DFT results

## tetragonal Pt9Y2Zn [No. 123]
r²SCAN results
zz component of the Zn electric-field-gradient tensor in its principal axis system: -0.50 ×10²¹ V/m²
(Vxx − Vyy)/Vzz at the Zn site: 0.00
Zn quadrupolar coupling constant CQ (absolute value): 1.47 MHz
maximum zinc nuclear quadrupole resonance (NQR) frequency: 0.441 MHz

## monoclinic C12H15Cl3NO5P [No. 4]
r2SCAN+rVV10 shifted to the HSE06 gap results
refractive index along the b axis at 589 nm: 1.67
refractive index n at 29° from [100] (λ = 589 nm): 1.69
n at 589 nm along the indicatrix axis 24° from the crystallographic c axis: 1.74

## MnCoGe [P3m1]
r²SCAN results
plasma frequency: 3.54 eV
square root of the mean-square Fermi velocity: 4.35 ×10⁵ m/s
electrical resistivity times electron MFP: 19.6 ×10⁻¹⁶ Ω m²
ħω_p,min: 1.14 eV
ħω_p (max): 4.26 eV
ρ0λ along the best axis: 13.8 ×10⁻¹⁶ Ω m²

## monoclinic silicon(IV) oxide [No. 14]
r²SCAN results
hole effective mass mh* at 7° from the (001) normal: 8.4 m₀
mh* (∥ b): 14 m₀
effective hole mass along a direction 7° from the a axis: 35 m₀

## tetragonal Co2HfIr2TaZn2 [No. 115]
r²SCAN results
modulus of the Co atomic spin moment with SO coupling: 1.35 Bohr magnetons

## trigonal AlBZn [No. 156]
r²SCAN results
absorption cross section per particle volume (C_abs/V) for a small sphere immersed in water, 400 to 700 nm: 6.9 μm²/μm³
absorption cross section per particle volume (C_abs/V) for a small sphere immersed in water, 700 to 1350 nm: 2.6 μm²/μm³

## orthorhombic Ag6CaMg [No. 25]
r²SCAN results
DOS at EF: 0.31 per eV per atom

## olivine S4Tm2Zn
r²SCAN results
B/G: 2.25
longitudinal sound velocity: 4.67 km/s
shear wave velocity: 2.46 km/s
average sound velocity: 2.75 km/s
θD: 288 K
theoretical minimum κL: 0.66 W m⁻¹ K⁻¹

## trigonal Cl6MnTi [No. 162]
r2SCAN+U+rVV10 results
nearest-neighbour Ti–Cl distance: 2.36 angstrom
nearest-neighbour Mn–Cl distance: 2.52 angstrom

## monoclinic Ba2In2Zn3 [No. 12]
r²SCAN results
width of the hyperbolic region: 0.00 eV
mean interband ε″ (800–2500 nm): 29

## orthorhombic CrCuK2Se4 [No. 70]
r2SCAN+rVV10 results
Cu quadrupolar coupling constant CQ (absolute value): 14.6 MHz
maximum copper nuclear quadrupole resonance (NQR) frequency: 7.38 MHz
zz component of the Cr electric-field-gradient tensor in its principal axis system: 1.25 ×10²¹ V/m²
(Vxx − Vyy)/Vzz at the Cr site: 0.34
Cr quadrupolar coupling constant CQ (absolute value): 4.52 MHz
maximum chromium nuclear quadrupole resonance (NQR) frequency: 2.30 MHz

## cubic InZn7 [No. 225]
r²SCAN results
volume per atom: 16 Å3/atom

## CaSc2Cu9 [R-3m]
r²SCAN results
plasma frequency: 4.44 eV
square root of the mean-square Fermi velocity: 4.16 ×10⁵ m/s
electrical resistivity times electron MFP: 11.5 ×10⁻¹⁶ Ω m²
ħω_p,min: 4.37 eV
ħω_p (max): 4.57 eV
ρ0λ along the best axis: 11.0 ×10⁻¹⁶ Ω m²

## tetragonal Ni5Sn7 [No. 107]
r²SCAN results
width of the hyperbolic region: 0.00 eV
mean interband ε″ (800–2500 nm): 49

## monoclinic Li3MnO6Pt [No. 5]
r²SCAN results
density of states at the Fermi level with spin-orbit coupling: 0.23 per eV per atom
cohesive energy with SOC: 4.40 eV/atom

## orthorhombic InS3Sc [No. 36]
HSE results
calculated E_gap: 2.7 eV